{"formula": "Hf3SnSe7Te", "sg": "P3m1", "case": "+1.6% biaxial strain in the (0001) plane", "xc": "r2SCAN+rVV10", "energy difference ΔE with respect to the unstrained lattice [meV atom⁻¹]": 5.252, "average of the two in-plane principal stresses (tension taken as positive) [GPa]": 1.975}
{"formula": "H5NCl2", "sg": "Imm2, No. 44", "case": "+3.6% [010]/[001] shear strain", "xc": "DFT (LDA)", "energy difference ΔE with respect to the unstrained lattice [meV atom⁻¹]": 0.122, "shear stress [GPa]": 0.090}
{"formula": "A15 Nb3Al", "sg": "Pm-3n, No. 223", "case": "ε_[001] = -1.5%, uniaxial", "xc": "PET-MAD-S 1.6 (machine-learned potential)", "energy difference ΔE with respect to the unstrained lattice [meV atom⁻¹]": 1.451, "uniaxial tensile stress (negative in compression) [GPa]": -1.828}
{"formula": "GaBP2", "sg": "P3m1, No. 156", "case": "-1.6% (11-20) biaxial strain", "xc": "DFT (LDA)", "energy difference ΔE with respect to the unstrained lattice [meV atom⁻¹]": 6.332, "average of the two in-plane principal stresses (tension taken as positive) [GPa]": -4.347}
{"formula": "Ni-Au compound NiAu8", "sg": "I4/mmm, No. 139", "case": "ε_[100] = +1%, uniaxial", "xc": "EAM (force field)", "energy difference ΔE with respect to the unstrained lattice [meV atom⁻¹]": 0.448, "uniaxial tensile stress (negative in compression) [GPa]": 0.857}
{"formula": "Pd6Se", "sg": "R-3m", "case": "-1% uniaxial strain along [1-100]", "xc": "DFT-PBEsol", "energy difference ΔE with respect to the unstrained lattice [meV atom⁻¹]": -0.005, "uniaxial tensile stress (negative in compression) [GPa]": -0.130}
{"formula": "potassium thallium oxide KTlO", "sg": "C2/m, No. 12", "case": "ε_[010] = -1.2%, uniaxial", "xc": "PET-OMat-S (machine-learned potential)", "energy difference ΔE with respect to the unstrained lattice [meV atom⁻¹]": 0.432, "uniaxial tensile stress (negative in compression) [GPa]": -0.485}
{"formula": "rock-salt TbTe", "case": "+2% (110) biaxial strain", "xc": "MACE-MPA-0 (machine-learned potential)", "energy difference ΔE with respect to the unstrained lattice [meV atom⁻¹]": 6.226, "average of the two in-plane principal stresses (tension taken as positive) [GPa]": 1.644}
{"formula": "Sc-Rh-In compound ScRh4In3", "sg": "R-3m, No. 166", "case": "+4.5% [1-100]/[0001] shear strain", "xc": "DFT-r2SCAN", "energy difference ΔE with respect to the unstrained lattice [meV atom⁻¹]": 6.694, "shear stress [GPa]": 2.839}
{"formula": "Hf4ZrTiS2Se10", "sg": "P1, No. 1", "case": "+3% biaxial strain parallel to (001), zero out-of-plane strain", "xc": "MACE-MPA-0+D3(BJ) (machine-learned potential)", "energy difference ΔE with respect to the unstrained lattice [meV atom⁻¹]": 11.15, "average of the two in-plane principal stresses (tension taken as positive) [GPa]": 2.310}
{"formula": "AgCu2O4", "sg": "Imma", "case": "-0.5% biaxial strain in the (010) plane", "xc": "PET-OMat-S (machine-learned potential)", "energy difference ΔE with respect to the unstrained lattice [meV atom⁻¹]": 0.293, "average of the two in-plane principal stresses (tension taken as positive) [GPa]": -0.676}
{"formula": "C5H8F4N2O", "sg": "C2/c, No. 15", "case": "+1.5% biaxial strain parallel to (001), zero out-of-plane strain", "xc": "rVV10", "energy difference ΔE with respect to the unstrained lattice [meV atom⁻¹]": 0.418, "average of the two in-plane principal stresses (tension taken as positive) [GPa]": 0.485}
{"formula": "Ir-Co-Ni compound Ir12Co2Ni", "sg": "I4/m, No. 87", "case": "-0.8% (001) biaxial strain", "xc": "DFT-r2SCAN", "remark": "doubtful", "energy difference ΔE with respect to the unstrained lattice [meV atom⁻¹]": 3.192, "average of the two in-plane principal stresses (tension taken as positive) [GPa]": -4.584}
{"formula": "mercury zinc telluride Hg3Zn4Te7", "sg": "R3m, No. 160", "case": "-4.5% biaxial strain parallel to (0001), zero out-of-plane strain", "xc": "BEEF-vdW", "energy difference ΔE with respect to the unstrained lattice [meV atom⁻¹]": 38.70, "average of the two in-plane principal stresses (tension taken as positive) [GPa]": -4.474}
{"formula": "Ta-Al compound Ta6Al7", "sg": "R-3m, No. 166", "case": "ε_[11-20] = -3%, uniaxial", "xc": "PET-OMat-S (machine-learned potential)", "energy difference ΔE with respect to the unstrained lattice [meV atom⁻¹]": 11.81, "uniaxial tensile stress (negative in compression) [GPa]": -7.975}
{"formula": "MgCd6S7", "sg": "R3m", "case": "+1.5% biaxial strain in the (0001) plane, other dimensions held", "xc": "PET-OMat-S (machine-learned potential)", "energy difference ΔE with respect to the unstrained lattice [meV atom⁻¹]": 4.347, "average of the two in-plane principal stresses (tension taken as positive) [GPa]": 1.743}
{"formula": "titanium iridium silicide TiIrSi", "sg": "Pnma, No. 62", "case": "ε_[001] = +0.5%, uniaxial", "xc": "PET-OMAD-S (machine-learned potential)", "energy difference ΔE with respect to the unstrained lattice [meV atom⁻¹]": 0.285, "uniaxial tensile stress (negative in compression) [GPa]": 1.312}
{"formula": "Au-Mg compound Au3Mg4", "sg": "I4/mmm, No. 139", "case": "+1.2% (110) biaxial strain", "xc": "PET-OMat-S (machine-learned potential)", "energy difference ΔE with respect to the unstrained lattice [meV atom⁻¹]": 2.235, "average of the two in-plane principal stresses (tension taken as positive) [GPa]": 1.535}
{"formula": "barium copper oxide BaCuO2", "sg": "Cmmm, No. 65", "case": "ε_[010] = -0.8%, uniaxial", "xc": "DFT-PBEsol", "energy difference ΔE with respect to the unstrained lattice [meV atom⁻¹]": 0.646, "uniaxial tensile stress (negative in compression) [GPa]": -1.768}
{"formula": "K4Na2SbBi", "sg": "P-6m2, No. 187", "case": "ε_[1-100] = -1.2%, uniaxial", "xc": "PET-MAD-S 1.6 (machine-learned potential)", "energy difference ΔE with respect to the unstrained lattice [meV atom⁻¹]": 0.489, "uniaxial tensile stress (negative in compression) [GPa]": -0.335}
{"formula": "WMo2S2Se2Te2", "sg": "P3m1, No. 156", "case": "-3% biaxial strain parallel to (0001), zero out-of-plane strain", "xc": "rVV10", "energy difference ΔE with respect to the unstrained lattice [meV atom⁻¹]": 27.59, "average of the two in-plane principal stresses (tension taken as positive) [GPa]": -6.805}
{"formula": "Cd5HgS3Te3", "sg": "Cm, No. 8", "case": "+1.6% (001) biaxial strain", "xc": "PET-MAD-S 1.6 (machine-learned potential)", "energy difference ΔE with respect to the unstrained lattice [meV atom⁻¹]": 2.615, "average of the two in-plane principal stresses (tension taken as positive) [GPa]": 0.876}
{"formula": "B2S2O9", "sg": "C2, No. 5", "case": "+0.5% (001) biaxial strain", "xc": "SevenNet-0+D3(BJ) (machine-learned potential)", "energy difference ΔE with respect to the unstrained lattice [meV atom⁻¹]": 0.248, "average of the two in-plane principal stresses (tension taken as positive) [GPa]": 0.724}
{"formula": "HgCdSTe", "sg": "R3m, No. 160", "case": "+2% biaxial strain parallel to (0001), zero out-of-plane strain", "xc": "Stillinger-Weber (force field)", "energy difference ΔE with respect to the unstrained lattice [meV atom⁻¹]": 8.615, "average of the two in-plane principal stresses (tension taken as positive) [GPa]": 2.310}